orthorhombic Ti-Mg compound Ti5Mg3 (Cmmm)
functional: PBEsol
bulk modulus: 82 GPa

rock-salt YSe, under an applied pressure of 3 GPa
functional: LDA
DOS within ~0.2 eV of E_F: 0.496 states/eV per atom
mean Fermi velocity ⟨v_F⟩: 8.433 10⁵ m/s

orthorhombic C2N2S (Pbca), biaxially strained by +1% in the (100) plane
functional: evGW0@r2SCAN
theoretical band gap: 7.42 eV

monoclinic Co-Ni-Cu-Al compound CoNi2Cu3Al6 (Pm), +4.5% (001) biaxial strain, out-of-plane dimension fixed
functional: PBEsol
DOS within ~0.4 eV of E_F: 0.338 states/eV per atom
degree of spin polarisation around E_F: -4.40 %
largest on-site spin moment: 0.265 Bohr magnetons
total energy per atom referenced to zero strain: 48.34 meV/atom
avg. in-plane stress (+ = tension): 12.68 GPa